Simulation summary

Within r2SCAN+rVV10, Zr5As2Te4 [R-3m] is found to have a bare plasma frequency ωpl of 1.99 eV, a r.m.s. Fermi speed of 3.48 ×10⁵ m/s, a ρ0 × λ of 50.6 ×10⁻¹⁶ Ω m², a plasma frequency along the direction where it is lowest of 0.99 eV, a highest plasma frequency ωp in any direction of 2.33 eV and a ρλ product along the best axis of 38.1 ×10⁻¹⁶ Ω m².
Mn2RuGe [F-43m] was studied in DFT (r2SCAN), where its maximum sphere-projected spin moment equals 3.52 Bohr magnetons.